At the r²SCAN+rVV10//rev-vdW-DF2 level, CuO adsorbed on Cu(111) (remark: the same calculation in rev-vdW-DF2 missed its lab check) shows an E_ads (negative if bound) of -4.54 eV and a formation energy (reference species: Cu(s), H2O(g), H2(g)) of 1.54 eV.
According to r²SCAN+rVV10//rev-vdW-DF2, Si3H8 on Ni-terminated δ-Ni2Si(100), indexed with b < a < c (remark: the same calculation in rev-vdW-DF2 missed its lab check; an adsorbate has partly split) has an E_ads (negative if bound) of -3.94 eV and a formation energy with SiH4(g) and H2(g) as reference states of -3.76 eV.
According to ωB97M-V//r²SCAN+rVV10, AlMeCl2 adsorbed on α-quartz SiO2(0001) with 9.7 geminal silanols per nm² (coverage 0.70 per nm², intact) (remark: the same calculation in r2SCAN+rVV10 missed its lab check; counts from the monomer, though the vapour can be largely dimers) has an adsorption energy E_ads (negative = exothermic) of -1.49 eV.
At the ωB97M-V//r²SCAN+rVV10 level, bis(N,N'-diisopropylacetamidinato)magnesium adsorbed on hydroxylated α-Al2O3(0001), with 15.3 bridging OH per nm² (coverage 0.73 per nm², intact) (remark: not checked against measurements) shows an adsorption energy E_ads (negative = exothermic) of -1.86 eV.